Computed values

BaZn₂Si₂ [No. 139] | r2SCAN meta-GGA | D_calc: 5.27 g/cm3 | energy relative to competing phases: -15 meV per atom | cohesive energy: 3.22 eV per atom | Fermi-level density of states: 0.16 per eV per atom
BaSiSe₃ [No. 36] | r2SCAN+rVV10 | D_calc: 4.75 g/cm3 | energy relative to competing phases: 24 meV per atom | cohesive energy: 4.36 eV per atom
ThBiPo [No. 129] | r2SCAN+rVV10 | D_calc: 11.07 g/cm3 | energy relative to competing phases: 160 meV per atom | cohesive energy: 4.52 eV per atom | Fermi-level density of states: 0.31 per eV per atom
NbRe₂ [No. 164] | r2SCAN meta-GGA | D_calc: 16.42 g/cm3 | cohesive energy: 7.25 eV per atom | Fermi-level density of states: 0.73 per eV per atom